DFT results

Si3Ge4 [C2/m], at 4 GPa / GFN1-xTB (tight binding) / average volume per atom: 22.3 Å³ per atom
K2NiH4 [#139] / DFT (r2SCAN) / polycrystalline shear modulus in the Voigt-Reuss-Hill approximation: 8.97 GPa / isotropic Young's modulus in the Voigt–Reuss–Hill (VRH) scheme: 23.03 GPa / second-order elastic constant C11: 28.53 GPa / second-order elastic constant C12: 10.76 GPa / second-order elastic constant C13: 11.43 GPa
BeMg3Te4 [P-4m2] / DFT (r2SCAN) / ΔE_f: -0.86 eV/atom
LaNiSn [#189] / MACE-MPA-0 (machine-learned potential) / ΔE_f: -0.63 eV/atom
Ca5PdAg4 [#123], -0.5% [100] uniaxial strain / MS-B86bl / mean density of states in a window of roughly ±0.2 eV centred on E_F: 0.574 states/eV per atom
Nb2WAl [#123] / PET-MAD-S 1.6 (machine-learned potential) / average volume per atom: 16.9 Å³ per atom
C14H14N4O6 [P-1], at 4.5 GPa / r²SCAN+D3(BJ) / calculated minimum direct energy gap: 2.342 eV
Ir2CoPdSi2 [#156], -1% biaxial strain parallel to (0001) / SOGGA / mean density of states in a window of roughly ±0.4 eV centred on E_F: 0.634 states/eV per atom / spin polarization ratio near the Fermi energy: -25.10 % / maximum atom-resolved spin moment: 1.065 μ_B / strain energy: 3.604 meV atom⁻¹ / direction-averaged in-plane stress σ_ip (positive for tension): -4.438 GPa
BaCrO4 [I41/a] / DFT (LDA) / hole effective mass (harmonic mean over directions): 2.491 m0
PbHg4S5 [#119] / AM05 / m_e*: 0.13 m0
Ag3Te6BrCl2 [#1] / HSE03 / calculated band gap: 0.00 eV
krypton [#229], at 1.5 GPa / TPSSh / calculated minimum direct energy gap: 8.724 eV [experimental value: Kr (solid, Fm-3m) at ambient pressure: band gap = 11.6 eV (single crystal)]